The (001) face of AlSr2Zn (Amm2) was studied in DFT (r2SCAN) (remark: on the first side of (001), next to Al and Sr), where its N2 dissociation barrier relative to the adsorbed molecule at the r2SCAN level equals 1.08 eV.
The (0001) face of CGaNb2 MAX phase was studied in DFT (r2SCAN) (remark: on the Nb side of (0001), next to Nb), where its N2 dissociation barrier relative to the adsorbed molecule at the r2SCAN level equals 0.84 eV and its r2SCAN dissociative adsorption energy of N2 (adjacent fragments) equals -4.93 eV.
The (310) face of CaGa2Ni4 (P42/mnm) was studied in DFT (r2SCAN) (remark: on (310), next to Ca and Ni), where its N2 dissociation barrier relative to the adsorbed molecule at the r2SCAN level equals 1.74 eV, its r²SCAN barrier height E_b for dissociative chemisorption of gaseous N2 equals 0.47 eV and its r2SCAN transition-state energy for N2 dissociation equals 0.474 eV.
The (010) face of GaGeNb (Cmcm) was studied in DFT (r2SCAN) (remark: on (010), next to Ge and Nb), where its N2 dissociation barrier relative to the adsorbed molecule at the r2SCAN level equals 3.19 eV, its r²SCAN barrier height E_b for dissociative chemisorption of gaseous N2 equals 2.84 eV, its r2SCAN dissociative adsorption energy of N2 (adjacent fragments) equals 1.56 eV and its r2SCAN transition-state energy for N2 dissociation equals 2.844 eV.
Within DFT (r2SCAN), the (11-21) face of PRuTm (P-62m) (remark: on the TmP side of (11−21), next to Ru and Tm) is found to have a N2 dissociation barrier relative to the adsorbed molecule at the r2SCAN level of 1.43 eV, a r²SCAN barrier height E_b for dissociative chemisorption of gaseous N2 of 0.40 eV, a r2SCAN dissociative adsorption energy of N2 (adjacent fragments) of 0.03 eV and a r2SCAN transition-state energy for N2 dissociation of 0.40 eV.
Within DFT (r2SCAN), the (001) face of AlCo2Nd2 (Immm) (remark: on (001), next to Al, Co and Nd) is found to have a N2 dissociation barrier relative to the adsorbed molecule at the r2SCAN level of 0.71 eV, a r2SCAN dissociative adsorption energy of N2 (adjacent fragments) of -1.67 eV and a r2SCAN transition-state energy for N2 dissociation of -0.123 eV.
The (0001) face of Ba2CdCu (P63/mmc) was studied in DFT (r2SCAN) (remark: on (0001), next to Ba, Cd and Cu), where its N2 dissociation barrier relative to the adsorbed molecule at the r2SCAN level equals 1.25 eV, its r²SCAN barrier height E_b for dissociative chemisorption of gaseous N2 equals 0.77 eV, its r2SCAN dissociative adsorption energy of N2 (adjacent fragments) equals -0.60 eV and its r2SCAN transition-state energy for N2 dissociation equals 0.766 eV.
The (110) surface of ThMn3Al2 (Cmmm) was studied in DFT (r2SCAN) (remark: on the Mn side of (110), next to Al and Mn), where its N2 dissociation barrier relative to the adsorbed molecule at the r2SCAN level equals 0.83 eV, its r²SCAN barrier height E_b for dissociative chemisorption of gaseous N2 equals 0.33 eV and its r2SCAN transition-state energy for N2 dissociation equals 0.334 eV.
The (10-10) face of GeY2 (P-62m) was studied in DFT (r2SCAN) (remark: on (10−10), next to Y), where its N2 dissociation barrier relative to the adsorbed molecule at the r2SCAN level equals 1.10 eV, its r2SCAN dissociative adsorption energy of N2 (adjacent fragments) equals -5.63 eV and its r2SCAN transition-state energy for N2 dissociation equals -2.569 eV.